Calculated properties

compound & symmetry & system & functional & remark & result \\
\hline
Cu2 Mn1 Se4 Si1 & I$\bar{4}$2m, tetragonal & neutral vacancy on the Cu sublattice, 32-atom cell, chemical potentials of the pure elements & PBEsol & - & formation energy 0.16 eV \\
In3N2As & Cm & - & r2SCAN+D4 & - & density of states within about 0.4 eV of the Fermi level 0.068 states/eV per atom \\
Pt3 S1 Se2 Te3 & Cm, monoclinic & - & rev-vdW-DF2 & - & density of states within about 0.2 eV of the Fermi level 0.286 states/eV per atom \\
Zr3VTe8 & R-3m & As substituting for Te (next to 1 V and 2 Zr), 1 in 16 & HSE06+D3(BJ) & - & net spin moment of the cell 2.24 μB; largest spin moment on one atom 2.023 μB \\
TiPdZnAl & F-43m & - & PET-OMAD-S (machine-learned potential) & - & shear modulus (Hill average) 38.71 GPa; Young's modulus (Hill average) 106.1 GPa; elastic constant C11 150.3 GPa; elastic constant C12 128.9 GPa; elastic constant C44 84.53 GPa; Poisson's ratio (Hill average) 0.370 \\
Fr2 Se1 & Fm$\bar{3}$m, cubic & - & r2SCAN & doubtful & hole mass (harmonic mean over directions) 1.805 m_e \\
Al2 Ga3 In1 N6 & C2, monoclinic & (1 0 0)-oriented surface, film thickness 14.4 Å & LDA & - & electron affinity 4.45 eV \\
B1 ZrN & - & substitutional Ta impurity at the Zr site, sublattice concentration 1/27 & MS-PBEl & doubtful: it includes the strain energy of another functional's geometry & substitution energy 2.06 eV \\
C2 Ga2 Nb1 Zr3 & P3m1, trigonal & - & PBEsol & - & volume 15.9 Å³/atom \\
C3 Hf1 Nb1 V1 & P3m1, trigonal & neutral vacancy on the vanadium sublattice, 24-atom cell, chemical potentials of the pure elements & PET-OMAD-S (machine-learned potential) & - & formation energy 6.09 eV \\
Ba1 Bi1 Cu1 & P$\bar{6}$m2, hexagonal & substitutional Cd impurity at the Cu site, sublattice concentration 1/8 & r2SCAN & - & substitution energy 0.07 eV \\
Ge2 Ni1 Pd1 & P2$_{1}$/m, monoclinic & substitutional Ga impurity at the Ge site (8-fold site), 6.25% Ga doping & PBEsol & - & density of states within about 0.4 eV of the Fermi level 0.314 states/eV per atom \\
trirutile-type NiTa$_{2}$O$_{6}$ & - & substitutional Na impurity at the Ta site, sublattice concentration 1/8 & r2SCAN+rVV10 & - & net spin moment of the cell 4 μB; largest spin moment on one atom 1.001 μB \\
ZrNbB2 & Amm2 & neutral Nb-on-Zr antisite, 28-atom cell & r2SCAN+D3(BJ)-ATM & - & density of states within about 0.4 eV of the Fermi level 0.340 states/eV per atom \\
ordered In$_{0.5}$Ga$_{0.5}$As$_{0.5}$Sb$_{0.5}$ & P4mm, tetragonal & (1 1 0)-oriented surface, film thickness 16.1 Å & PBEsol & - & density of states within about 0.2 eV of the Fermi level 0.287 states/eV per atom \\
Hf1 Nb2 S8 Sn1 & P2/m, monoclinic & neutral vacancy on the S sublattice (next to 1 Nb and 2 Sn), supercell of 24 atoms & HSE06+D3(BJ) & - & density of states within about 0.4 eV of the Fermi level 0.282 states/eV per atom \\